DFT results

r2SCAN+rVV10 predicts that Hg1 Na2 Sn1 (space group Cmcm) has a density of 5.48 g cm⁻³, an E_compound − E_competing phases of 36 meV per atom, a cohesive energy (E_coh) of 1.87 eV per atom and a DOS(EF) of 0.16 per eV per atom.
DFT (r2SCAN) predicts that F7 K1 Sc2 (space group Cmmm) has a density of 3.12 g cm⁻³, an E_compound − E_competing phases of -23 meV per atom and a cohesive energy (E_coh) of 5.57 eV per atom.
r2SCAN+rVV10 gives Al1 Ba1 I7 Mg1 (space group P1) a density of 4.08 g cm⁻³, an E_compound − E_competing phases of 74 meV per atom and a cohesive energy (E_coh) of 3.02 eV per atom.
r2SCAN+rVV10 gives Ag2 Cl1 In1 S2 (space group Cmc21) a density of 4.93 g cm⁻³, an E_compound − E_competing phases of 39 meV per atom and a cohesive energy (E_coh) of 3.31 eV per atom.
r2SCAN+D4 gives Cu1 H1 S1 (space group Pmn21) a density of 3.73 g cm⁻³ and an E_compound − E_competing phases of 39 meV per atom.
r2SCAN+rVV10 gives Ba1 F6 Pb1 (space group C2/m) a density of 6.45 g cm⁻³, an E_compound − E_competing phases of 31 meV per atom and a cohesive energy (E_coh) of 4.31 eV per atom.
In the lab, Ca3 Ga2 N4 (C2/c) shows a density of 4.211 g/cm³ (α, monoclinic, X-ray density). r2SCAN+rVV10 gives Ca3 Ga2 N4 (space group C2/c) a density of 4.31 g cm⁻³, an E_compound − E_competing phases of -46 meV per atom and a cohesive energy (E_coh) of 4.54 eV per atom.
DFT (r2SCAN) predicts that Cd2SiF6 (space group R3m) has a density of 3.68 g cm⁻³, an E_compound − E_competing phases of 105 meV per atom and a cohesive energy (E_coh) of 3.98 eV per atom.
DFT (r2SCAN) predicts that Hg1 In1 Mg1 (space group I4mm) has a density of 8.31 g cm⁻³, a cohesive energy (E_coh) of 1.62 eV per atom and a DOS(EF) of 0.353 per eV per atom.
DFT (r2SCAN) predicts that Al3 C1 Li1 O3 (space group Cmc21) has a density of 2.87 g cm⁻³, an E_compound − E_competing phases of -2 meV per atom and a cohesive energy (E_coh) of 5.81 eV per atom.
DFT (r2SCAN) gives Nd1 Ru1 Si3 (space group I4mm) a density of 6.21 g cm⁻³, an E_compound − E_competing phases of 12 meV per atom and a DOS(EF) of 0.34 per eV per atom.
DFT (r2SCAN) gives NaAlSeS (space group Pna21) a density of 2.70 g cm⁻³, an E_compound − E_competing phases of 5 meV per atom and a cohesive energy (E_coh) of 3.86 eV per atom.
r2SCAN+rVV10 gives Ca1 Na1 S3 Se1 Ta1 (space group Pnma) a density of 3.73 g cm⁻³ and a cohesive energy (E_coh) of 4.87 eV per atom.
DFT (PBEsol) gives Li12Zn3Al3Sn2 (space group Imm2) a density of 3.17 g cm⁻³ and a DOS(EF) of 0.24 per eV per atom.
DFT (r2SCAN) gives P1 Pt5 Sn1 (space group P4/mmm) a density of 16.80 g cm⁻³, an E_compound − E_competing phases of 19 meV per atom, a cohesive energy (E_coh) of 5.42 eV per atom and a DOS(EF) of 0.33 per eV per atom.
DFT (r2SCAN) predicts that Hf1 Sb1 Ta2 Ti2 (space group P4/mmm) has a density of 11.24 g cm⁻³, an E_compound − E_competing phases of 122 meV per atom, a cohesive energy (E_coh) of 5.88 eV per atom and a DOS(EF) of 0.94 per eV per atom.
DFT (r2SCAN) gives Cs1 Hf1 Na1 O3 (space group I4mm) a density of 6.40 g cm⁻³, an E_compound − E_competing phases of 87 meV per atom and a cohesive energy (E_coh) of 5.46 eV per atom.
DFT (r2SCAN) gives Pt2Ge3 (space group Pnma) a density of 11.47 g cm⁻³, an E_compound − E_competing phases of -26 meV per atom, a cohesive energy (E_coh) of 5.01 eV per atom and a DOS(EF) of 0.21 per eV per atom.
r2SCAN+U predicts that Ac2 Al1 Co1 O6 (space group Fm-3m) has a density of 9.17 g cm⁻³ and an E_compound − E_competing phases of 7 meV per atom.
DFT (r2SCAN) gives BaCaZr2O6 (space group Imm2) a density of 5.41 g cm⁻³, an E_compound − E_competing phases of 44 meV per atom and a cohesive energy (E_coh) of 6.81 eV per atom.
DFT (PBEsol) gives Cu1 La1 Si1 (space group P-6m2) a density of 6.18 g cm⁻³ and a DOS(EF) of 0.59 per eV per atom.
Experiment gives Te1 Tl2 (C2/c) a cohesive energy of 2.22 eV per atom (heats of formation). r2SCAN+rVV10 gives Te1 Tl2 (space group P63/mmc) a density of 8.17 g cm⁻³, an E_compound − E_competing phases of 70 meV per atom, a cohesive energy (E_coh) of 2.68 eV per atom and a DOS(EF) of 0.10 per eV per atom.
r2SCAN+rVV10 predicts that Li2Ge3ON4 (space group Cm) has a density of 4.68 g cm⁻³, an E_compound − E_competing phases of 34 meV per atom and a cohesive energy (E_coh) of 4.56 eV per atom.
DFT (r2SCAN) gives Hf6 Sb1 Te1 (space group C2) a density of 12.40 g cm⁻³, an E_compound − E_competing phases of 17 meV per atom, a cohesive energy (E_coh) of 5.79 eV per atom and a DOS(EF) of 0.59 per eV per atom.
r2SCAN+rVV10 gives F6 Hg2 K1 Na1 (space group R3) a density of 6.00 g cm⁻³ and a cohesive energy (E_coh) of 3.05 eV per atom.
r2SCAN+rVV10 predicts that Br3 Ge2 In1 Se2 (space group R3m) has a density of 5.04 g cm⁻³, an E_compound − E_competing phases of 92 meV per atom and a cohesive energy (E_coh) of 3.11 eV per atom.
DFT (r2SCAN) gives Ca6 N3 Na2 (space group R-3m) a density of 1.90 g cm⁻³, an E_compound − E_competing phases of 5 meV per atom, a cohesive energy (E_coh) of 3.37 eV per atom and a DOS(EF) of 0.30 per eV per atom.
r2SCAN+rVV10 predicts that As1 Ni1 P1 (space group Cc) has a density of 5.71 g cm⁻³, an E_compound − E_competing phases of 94 meV per atom and a cohesive energy (E_coh) of 4.12 eV per atom.
r2SCAN+rVV10 gives F1 Hf1 N1 (space group Pmmn) a density of 9.09 g cm⁻³, an E_compound − E_competing phases of 85 meV per atom and a cohesive energy (E_coh) of 6.94 eV per atom.
r2SCAN+U predicts that Nb3 O6 Ti1 (space group R-3) has a density of 5.36 g cm⁻³ and an E_compound − E_competing phases of -44 meV per atom.
DFT (r2SCAN) gives LaRhGe (space group I41md) a density of 7.69 g cm⁻³, an E_compound − E_competing phases of 22 meV per atom, a cohesive energy (E_coh) of 5.38 eV per atom and a DOS(EF) of 0.55 per eV per atom.
DFT (r2SCAN) predicts that CdZnGe2As4 (space group I-4) has a density of 5.41 g cm⁻³ and an E_compound − E_competing phases of 11 meV per atom.